Simulation summary

Compound  Symmetry  Method  Result
SrCaGa  Pnma  r2SCAN meta-GGA  magnetisation 0.11 T; spin polarisation at Fermi level -52 %
MnOsSb2O6  P21/c, #14  r2SCAN+U  magnetisation 0.28 T
RbPu4O12  C2/m, #12  r2SCAN meta-GGA  magnetisation 0.35 T
Ni3Pt4Sn  I4/mmm, #139  r2SCAN meta-GGA  magnetisation 0.34 T; spin polarisation at Fermi level -56 %
Sc4AuZnC2  P-6m2, #187  r2SCAN meta-GGA  magnetisation 0.021 T; spin polarisation at Fermi level -43 %
huntite-type yttrium chromium borate  -  r2SCAN+U  magnetisation 0.54 T
NaPb2NpBr8  P2/m, #10  r2SCAN+rVV10  magnetisation 0.11 T
Ba2Bi2CuMgF14  C2/c  r2SCAN meta-GGA  magnetisation 0.038 T
Rb3YNp2Se6  C2/m, #12  r2SCAN+rVV10  magnetisation 0.25 T
C7H14CuN4S2  P21, #4  r2SCAN+rVV10  magnetisation 0.043 T
CaPtRhO6  P-31c, #163  r2SCAN meta-GGA  magnetisation 0.30 T; spin polarisation at Fermi level -99 %
Hf3Zr3FeTe2  P-62m  r2SCAN meta-GGA  magnetisation 0.090 T; spin polarisation at Fermi level -7 %
K3UI2Cl6  C2/m, #12  r2SCAN+U  magnetisation 0.026 T
Na2CuV2O4F6·2H2O  P21/c, #14  r2SCAN+U  magnetisation 0.053 T
RbScPuBr6  P-31c  r2SCAN+rVV10  magnetisation 0.21 T
CeZrMoO6  P42nm, #102  r2SCAN+U  magnetisation 0.19 T